Calculated properties

crystal & space group & case & functional & remark & result & expt. \\
\hline
SrTl2SnCl6 & R3, #146 & Se_Cl defect (site 2 of 2), 1/18 substitution & HSE06 & - & ΔE_sub 2.43 eV & - \\
NbWAlC & P-3m1, #164 & neutral v_C defect (next to 6 W), 32-atom supercell & r2SCAN & - & average nearest-neighbor outward relaxation at the defect site -0.131 Å; maximum displacement of a host atom from its unrelaxed position 0.131 Å & - \\
Ni3Au2CuSn6 & P-31m, #162 & - & SevenNet-l3i5 (machine-learned potential) & - & elastic tensor component C44 28.84 GPa; νH 0.383; polycrystalline P-wave velocity 3.568 km/s; shear sound speed (polycrystalline) 1.555 km/s; Debye temperature derived from elastic moduli 193.6 K & - \\
3R-LaCuO2 & - & - & HSE06 & - & calculated widest DOS gap near the Fermi level EF 3.875 eV; calculated energy of the lowest unoccupied state relative to the highest occupied state 3.875 eV & - \\
ordered Sn0.125Ge0.875 & Pm, #6 & - & r2SCAN & - & unit cell dimension a 7.088 Å; lattice parameter b 4.086 Å; lattice parameter c 13.43 Å; conventional unit-cell parameter β 90.01 deg & - \\
Ta2MoCo9 & P4/mmm & Cu substituting for Co (site 3 of 4), 1 in 36 & r²SCAN-L & - & density of states within about 0.4 eV of the Fermi energy 0.861 states/eV per atom & - \\
beta-LiSn & I41/amd & (001) surface, 4.3 Å film & HSE06 & - & calculated Eg 0.00 eV & bulk LiSn (phase not stated): band gap = 0 eV (metallic, no gap) \\
BaCuGe3 & I4mm, #107 & (100) face, 6.8 Å thick & r²SCAN+SOC & doubtful & density of states within about 0.2 eV of the Fermi energy 0.470 states/eV per atom & - \\
Fe5Ir4 & I4/mmm, #139 & - & MACE-MPA-0 (machine-learned potential) & - & mean atomic volume 13.1 A^3/atom & - \\
CaLa & P4/nmm, #129 & (110) face, 7.9 Å thick & PBEsol & - & γ_surf 0.67 J/m² & - \\
HP2-silicon(IV) sulfide & - & Fe_Si defect (site 2 of 3), 1/12 substitution & BEEF-vdW & - & total magnetic moment per cell 2.001 Bohr magnetons; largest atomic spin magnetic moment 1.559 Bohr magnetons & - \\
LiSrCuF6 & P312, #149 & neutral He_i defect, 27-atom supercell & DD-RSH-CAM & - & calculated energy of the lowest unoccupied state relative to the highest occupied state 9.569 eV; total magnetic moment per cell 6 Bohr magnetons; largest atomic spin magnetic moment 1.619 Bohr magnetons & - \\